Within HSE06-D3(BJ)//r²SCAN+rVV10, the reaction O-AlCl2* + H2 → O-AlHCl* + HCl (co-reactant's ligand exchange; following O-H* + AlCl3 → O-AlCl2* + HCl; the grafted Al is bonded to one O and one OH of the surface) on OH-terminated α-cristobalite SiO$_2$(101) with 4.9 OH nm⁻² as single silanols (in-plane supercell area of 1.63 nm²) is found to have a lowest unoccupied energy level of the product slab with respect to vacuum, without any gaseous by-product of -1.58 eV.
Within ωB97M-V/SMD//B3LYP-D4, the intermediate of the Sn(OH)$_3$-OSn(OH)$_3$ + F⁻ reaction (Sn–O cleavage, aqueous, SnO$_2$ cluster model) (6 further explicit waters, etchant at 1 mol/L, a path on which the metal first binds the new group; at this point: with the bond whole and a new group other than water on the metal) is found to have a Sn-O Wiberg bond order (bond to the leaving group) of 0.42, a q$_{IAO}$(central Sn) of 1.97 e, an IAO charge on the leaving O of -0.86 e and a Wiberg bond order of the new Sn–F bond of 0.42.
copper on the indium site near the interface of a-HfO$_2$ on a-In$_2$O$_3$ (3.2 Å into the a-In$_2$O$_3$ from interface 1) was studied in TASK (remark: one site in one model; one charge is only metastable; the glass itself may hold the carrier; includes a wider rearrangement of the stack; involves a charge at which the stack's own anions bond to each other), where its Fermi level above the amorphous In$_2$O$_3$ VBM at which charge states +4 and +3 have equal formation energy equals -0.70 eV and its Fermi level above the amorphous In$_2$O$_3$ VBM at which charge states +1 and 0 have equal formation energy equals -0.52 eV.
the reaction SiF$_3$-OAl(OH)$_2$(H$_2$O) + H2O assisted by H$_3$PO$_4$ (aqueous Si–O cleavage, Al silicate cluster model) (with 3 extra explicit water molecules and 1 M etchant, via an associative route) was studied in r²SCAN-D4/SMD//B3LYP-D4 (remark: this method missed its lab check; the metal has fewer neighbors than in many solids, so may react far more easily than its film; the metal may hold too few waters; forms with a further bridge, which can be much lower, were left out), where its effective activation Gibbs energy at 25 °C (maximum rise above the lowest preceding minimum, reactants included) equals 50.0 kJ/mol and its log10 of the pseudo-first-order Eyring rate constant per bond in s⁻¹ at 25 °C and 1 mol/L etchant equals 4.0.
Within RPBE on rescaled r²SCAN geometries, the V_Al–S complex in tetragonal TiAl$_3$ (I4/mmm) (lowest in energy of the symmetry-distinct Al sites) (remark: not checked against measurements) is found to have a common logarithm of the vacancy content per matrix atom that puts half of the S in S–vacancy complexes at 100 °C of -57.1, a common logarithm of the vacancy content per matrix atom that puts half of the S in S–vacancy complexes at 400 °C of -32.0 and a common logarithm of the vacancy content per matrix atom that puts half of the S in S–vacancy complexes at 800 °C of -20.4.
The band of the antisymmetric Zr-O stretch of OH bonded to two Zr (2 modes per cell) at the reacting site after the step O-H* + HfCl4 → O-HfCl3* + HCl on hydroxylated monoclinic ZrO2(001), with 7.5 bridging OH per nm² (1.1 nm² cell) was studied in r²SCAN+rVV10 (remark: the product may have lower forms; less sure, as it couples to atoms that were held), where its contribution of the assigned motion to the band equals 37 %.
An O atom (bonded to 3 Ga and 1 Zn; 3.29 Å from the defect) at interstitial H (charge +1; as a hydroxyl; nearest metals Zn at 2.5 Å, Ga at 2.6 Å, In at 2.6 Å, Ga at 2.8 Å and Ga at 2.8 Å) in non-crystalline In–Ga–Zn oxide with [In]:[Ga]:[Zn] = 1:4:1 was studied in HSE06 on r²SCAN geometries (remark: such values missed their lab check; a learned potential made the glass; includes a lasting rearrangement of the glass), where its ¹⁷O quadrupole coupling constant (C_Q) equals 3.82 MHz.
The etch step (*N)2(*NH)SiH + HF(g) → (*N)2SiHF···*NH2 (HF adding across the Si-N back bond (to *NH)) on β-Si3N4(0001) with 6.0 NH2 and 6.0 NH per nm² (1.50 nm² cell) was studied in HSE06-D3(BJ)//r²SCAN+rVV10 with a ωB97M-V cluster correction (remark: not checked against measurements), where its initial-state adsorption energy E$_{ad}$ (negative for binding) equals -0.74 eV.
a regular Hf atom (as a self-trapping site) near the interface of HfO2/SiO2 on Si0.75Ge0.25(001) strained to Si (0.7 Å into the amorphous SiO2 from interface 2, the first interface of SiO2 with HfO2, at a site bonded to 5 O) was studied in HSE (remark: one site in one model; one charge is only metastable; this method missed its lab check), where its defect transition level (0/-1) above E$_V$ of Si$_{0.75}$Ge$_{0.25}$ equals 1.43 eV, its CTL (0/-1) depth below the Si$_{0.75}$Ge$_{0.25}$ CBM equals -0.52 eV, its Fermi level above the amorphous SiO$_2$ VBM at which charge states 0 and -1 have equal formation energy equals 5.24 eV, its energy from the 0/-1 transition level up to the amorphous SiO$_2$ CBM equals 2.23 eV, its Fermi level above the amorphous HfO$_2$ VBM at which charge states 0 and -1 have equal formation energy equals 4.88 eV and its energy from the 0/-1 transition level up to the amorphous HfO$_2$ CBM equals 0.67 eV.
The complex formed by a Sn-for-Ga substitution and a Zn-on-Ga antisite defect in monoclinic InGaZnO$_4$ (P2/m) (Ga and Zn ordered in rows, charge +1, spin 1/2, about C1 symmetry, nucleus: Zn with 4 O at 1.95 to 2.11 Å, part of the defect, 2.11 Å from the atom with the most spin) was studied in DD-PBE0 on HSE06 geometries, where its ⁶⁷Zn electric quadrupole coupling e²qQ/h equals 21.5 MHz and its ∫(ρ↑ − ρ↓) dV over the atom's Voronoi cell equals -0.003 electrons.
The complex formed by substitutional S and H at an interstitial site in Si-I (spin-1/2 defect with charge 0 in a roughly C_3v configuration) was studied in HSE (remark: the cell is far too small for this state), where its combined contribution of all hydrogen atoms to the net spin magnetisation equals 0.00 electrons, its combined contribution of all sulfur atoms to the net spin magnetisation equals 0.04 electrons and its combined contribution of all silicon atoms to the net spin magnetisation equals 0.95 electrons.
Within rev-vdW-DF2, the band of the Ru-C stretch of C bonded to O and Ru (one mode per cell) at the reacting site after the step CoCp(CO)2 → Co(C5H5)(CO)* + CO* on bare Ru(0001) (1.0 nm² cell) (remark: the product may have lower forms) is found to have an average length of the bonds undergoing the stretching vibration of 1.882 Å.
Fe on Ga's site at the As core of the perfect 60° dislocation in GaAs (F-43m) (Burgers vector 1/2⟨110⟩, line along ⟨110⟩, glide plane (111), core structure: glide set, with a 5/7 ring and a single period, one defect per 16.0 Å of line) was studied in HSE06 on r²SCAN geometries (remark: the same calculation in r2SCAN missed its lab check in Si; includes the potential of a charged line, which depends on the cell), where its binding energy to the dislocation (positive = attractive) at a Fermi level 0.17 eV above the VBM equals 1.13 eV and its binding energy to the dislocation (positive = attractive) at a Fermi level 1.08 eV above the VBM equals 0.42 eV.
A vacancy of Ge in alpha-quartz GeO2 (P3121) (net spin 0 μB at charge 0 and 1 μB at charge -1, in a metastable form at charge 0) was studied in HISS (remark: a lower electronic state was found; it has rearranged away from the named sites; one charge is never the lowest (negative U); from an extrapolated curve; such values missed their lab check), where its Franck–Condon relaxation energy in charge state -1 after a vertical transition from charge state 0 equals 5.43 eV.
Within r²SCAN with HSE06 band edges, a Ti-for-Al substitution in rhombohedral LaAlO$_3$ (R-3c) (remark: less sure for a partly filled d or f shell; r2SCAN misplaces the host's 4f levels; a charge may not be stable; the host's gap may be too narrow; this method missed its lab check) is found to have a (-/0) level relative to the valence band maximum of 5.24 eV and a (-/0) level's depth below the conduction band minimum of 0.08 eV.
The ligand transfer F* + Al(C2H5)3 → C2H5* + AlF(C2H5)2, which hands C2H5 to a top Al atom (originally bonded to 5 F) on α-AlF$_3$(01-12) at its fivefold-coordinated site (surface area of 1.92 nm² per cell) was studied in RPBE//r²SCAN+rVV10 (remark: r2SCAN+rVV10 missed its lab check on barriers; a higher saddle may lie on the way; a lower path may exist; a more strongly bound state lies off this path; the product has a lower form), where its overall activation energy with desorption included, taken as the largest climb from any state to a later one equals 1.65 eV.